First-principles data

## TiBr3Cl in C2
MACE-MPA-0 (machine-learned potential) results
remark: doubtful: it includes the strain energy of another functional's geometry
energy relative to the composition-weighted average of TiCl4 and TiBr4 in their C2/c forms: -7.104 meV atom⁻¹